Calculated properties

formula  symmetry  case  method  remark  result
AlN(10-10) slab with each top Al terminated by a single NH<sub>2</sub> and each top N by a single H  -  O atom (in ClMoO2; bonded to Mo; accepting an H bond from N; one of 2 alike) of the adsorbed product of the step N-H* + MoO2Cl2 → N-MoO2Cl* + HCl, at a coverage of 1.08/nm²  r²SCAN ΔSCF on r²SCAN+rVV10 geometries  its lab check passed, but had no case like this; the product may have lower forms  O 1s BE (vs. E<sub>vac</sub> of the adsorbate-free surface, one-point calibration to experiment) 534.31 eV
TaSi2  P6222  F trapped at a vacancy of Ta, F next to 2 Si, including the vacancy's formation, F taken from F2 gas, removed Ta referred to the pure element  r²SCAN  not checked against measurements  dissolution energy neglecting zero-point vibrations 1.91 eV; heat of solution with zero-point correction 1.93 eV
bare TiN(100)  -  reaction [C4H9O3P]H* + MoF6 → [C4H9O3P]MoF5* + HF at a full inhibitor layer of butylphosphonic acid (bound by BuPO3H2 → PC4H10O3* + ½ H2; 5.6 per nm²), 1.78 nm² cell  r²SCAN+rVV10  not checked against measurements; from a constrained structure, not a true saddle; its electronic state is in doubt  TS energy relative to separated reactants 2.70 eV
amorphous WO3 with 4.1 OH per nm² (a model of tungsten's native oxide)  -  reaction O-H* + Hf(NMe2)4 → O-Hf(NMe2)3* + HNMe2 (with further changes of bonds; Hf(NMe2)4 = tetrakis(dimethylamido)hafnium), 1.46 nm² cell  rev-vdW-DF2//r²SCAN+rVV10  r2SCAN+rVV10 missed its lab check on barriers; from a constrained structure, not a true saddle; one patch of a glass that a learned potential made  activation energy from the adsorbed state 0.53 eV; TS energy relative to separated reactants -1.10 eV
amorphous-phase InGaZnO<sub>4</sub>  -  O atom (neighbours In at 2.04 Å (which has 4 O), Zn at 2.08 Å (5 O), In at 2.10 Å (6 O)), defect-free quenched configuration #5, spectral broadening 1 eV, measured ZnO peak used as the energy calibration standard  r²SCAN with half a core hole  not checked against measurements; a learned potential made the glass  O K-edge absorption cross section at the 1st of 4 peaks 0.99 Mb; O K-edge absorption cross section at the 2nd of 4 peaks 0.91 Mb; σ<sub>peak</sub> (O K-edge XAS, peak 3 of 4) 0.75 Mb; O K-edge XAS peak cross-section (peak 4 of 4) 0.44 Mb
quartz (SiO<sub>2</sub>)  P3<sub>2</sub>21  complex formed by substitutional C on the Si site and substitutional F on the O site (CSi–FO), charge 0, C1 symmetry, atom: the defect's C, with 3 O as neighbours  r²SCAN  -  on-site IFC along the stiffest principal axis (rest of the lattice fixed) 46.5 eV/Å²; middle eigenvalue of the on-site force-constant matrix with all other atoms held fixed 41.3 eV/Å²; on-site force constant along the softest direction (all other atoms fixed) 24.6 eV/Å²
L12 YPt<sub>3</sub>  -  crystal structure from r2SCAN  HSE06 + Boltzmann transport with a constant mean free path  not checked against measurements  transverse orbital magnetoresistance Δρ/ρ at Bλ = 100 T nm (averaged over three axes) 0.99 %; transverse orbital magnetoresistance Δρ/ρ at Bλ = 1000 T nm (averaged over three axes) 24 %; longitudinal Lorentz-force magnetoresistance Δρ/ρ<sub>0</sub> (three-axis mean, B × mean free path = 100 T nm) 0.52 %; longitudinal Lorentz-force magnetoresistance Δρ/ρ<sub>0</sub> (three-axis mean, B × mean free path = 1000 T nm) 19 %
monoclinic ZrO<sub>2</sub>  -  substitutional Rh on the Zr site (RhZr), charge -1, atom: O with 1 Rh at 1.99 Å and 2 Zr at 2.05 to 2.09 Å, 2.0 Å from the defect  PBEsol ΔSCF on r²SCAN geometries  such values missed their lab check  O 1s core-level shift relative to the same site in the perfect crystal 0.14 eV; O 1s core-level shift with respect to the site-averaged pristine bulk value -0.08 eV
wurtzite GaN  P6<sub>3</sub>mc  complex formed by substitutional O on the N site and a Ga monovacancy (ON–VGa), charge +1, spin 3/2, about Cs symmetry, nucleus: Ga with 4 N at 1.93 to 1.95 Å, 1.93 Å from the atom with the most spin  HSE06  a state with opposed spins is lower; the ground state is unsure; the isotropic part lacks core polarization  smallest-magnitude principal value of the ⁶⁹Ga hyperfine tensor -33.0 MHz; ⁶⁹Ga A-tensor eigenvalue of intermediate magnitude -33.6 MHz; principal value of A(⁶⁹Ga) with the greatest magnitude -33.9 MHz
two-atom system of uncharged N and Br in free space  -  pair energy minus the sum of the isolated-atom energies, lowest state found  scalar-relativistic ωB97M-V  not checked against measurements  interaction energy at a separation of 0.9 Å 67.15 eV; interaction energy at a separation of 1 Å 38.25 eV; interaction energy at a separation of 1.1 Å 20.79 eV; interaction energy at a separation of 1.2 Å 10.43 eV; interaction energy at a separation of 1.3 Å 4.390 eV; interaction energy at a separation of 1.4 Å 0.951 eV
elementary step SiH<sub>3</sub>OCH(CH<sub>3</sub>)<sub>2</sub>* → SiH<sub>2</sub>OCH(CH<sub>3</sub>)<sub>2</sub>* + H* over the silicon-terminated (021) facet of C49-phase TiSi<sub>2</sub> (axis convention a < c < b)  -  -  harmonic transition-state theory on r²SCAN+rVV10//rev-vdW-DF2  the same calculation in rev-vdW-DF2 missed its lab check on barriers; the barrier may be too low, as DFT didn't follow the whole path  log₁₀ of the forward rate constant k<sub>f</sub> (s⁻¹) at 200 °C 11.1; log₁₀ of the forward rate constant k<sub>f</sub> (s⁻¹) at 300 °C 11.3; log₁₀ of the forward rate constant k<sub>f</sub> (s⁻¹) at 400 °C 11.4; log10(k<sub>rev</sub>/s⁻¹) at 300 °C, per site at unit coverages 1.7; log10 of the probability of reaction per surface impingement from the gas at 300 °C -1.1
SiClI on tetragonal WSi<sub>2</sub>(112) with Si termination  -  -  r²SCAN+rVV10//rev-vdW-DF2  the same calculation in rev-vdW-DF2 missed its lab check  formation energy ΔE<sub>f</sub> with respect to gaseous HCl, SiH<sub>4</sub>, HI and H<sub>2</sub> -2.60 eV